{"compound": "Ge(100)-(2×1) with one SH and one H coadsorbed on each dimer in a non-alternating arrangement along the row", "system": "surface S atom (bonded to Ge, and to Si of the adsorbate; accepting an H bond from S; 0.1 Å below the adsorbate-free surface's top heavy atom) beside the adsorbed product of the step S-H* + SiMe3(NMe2) → S-SiMe3* + HNMe2, surface coverage 0.78 nm⁻²", "method": "r2SCAN+rVV10", "remark": "the product may have lower forms", "bond length S-Ge [Å]": 2.25, "bond length S-Si (to the adsorbate) [Å]": 2.17, "hydrogen-bond length from H to its acceptor (accepted from S) [Å]": 2.65}